Computed values

intermetallic CsNa2Bi [R3m, #160]
functional: HSE12s
theoretical direct band gap: 0.336 eV

Y2ScAlN4 (yttrium scandium aluminum nitride) [I-4m2, #119]
functional: DFT-r2SCAN
theoretical direct band gap: 0.886 eV

Bi2Si3O9 [P6_3/m, #176], uniaxial strain ε = +2.4% along [1-100]
functional: DFT-HSE06
theoretical direct band gap: 5.073 eV

SnH3Cl [Cmc2_1, #36]
functional: DD-RSH-CAM
theoretical direct band gap: 7.727 eV

Li9NSe3 [Pm-3m], on the lattice of Li9NS3
functional: HSEsol
theoretical direct band gap: 3.082 eV
median energy of optical transitions: 7.544 eV

Ca2Ti2SnO8 (calcium titanium tin oxide) [C2/m, #12], under uniaxial strain of +3% in the [001] direction, other dimensions fixed
functional: r2SCAN+D3(BJ)-ATM
theoretical direct band gap: 3.504 eV

MgCdHg2Se4 (magnesium cadmium mercury selenide) [I-42m, #121], +3% (110) biaxial strain
functional: DFT-HSE06
theoretical direct band gap: 0.853 eV
strain-induced change in total energy: 12.40 meV/atom
avg. in-plane stress (+ = tension): 2.351 GPa

21H-SiC, -1% (0001) biaxial strain
functional: DFT-r2SCAN
theoretical direct band gap: 3.127 eV
measured: unstrained SiC (3C, F-43m): smallest direct gap 6.0 eV (298 K)

Mg6O5Se [C2/m, #12]
functional: DFT (LDA)
theoretical direct band gap: 2.743 eV

Cu4ZnCdSn2S8 [C2]
functional: DFT-HSE06
theoretical direct band gap: 1.382 eV

Pb3Cd2Te5 (lead cadmium telluride) [R-3m, #166]
functional: DFT-HSE06
theoretical direct band gap: 1.099 eV

Cd2Hg2S3Se [Pm, #6], (010)-plane biaxial strain: -2.25%, cell clamped out of plane
functional: DFT-HSE06
theoretical direct band gap: 1.063 eV
strain-induced change in total energy: 11.87 meV/atom
avg. in-plane stress (+ = tension): -3.169 GPa

Cu2Ga2Se2TeS [P1, #1]
functional: DFT-HSE06
theoretical direct band gap: 1.465 eV

ThZrTiO6 (thorium zirconium titanium oxide) [Cm, #8], uniaxial strain ε = +0.8% along [100]
functional: DFT-PBEsol
theoretical direct band gap: 3.392 eV

Rb2CaMgBi2 [P-4m2]
functional: DFT-PBEsol
theoretical direct band gap: 0.639 eV

RbInS2 (rubidium indium sulfide) [R-3m, #166]
functional: r2SCANh
theoretical direct band gap: 3.175 eV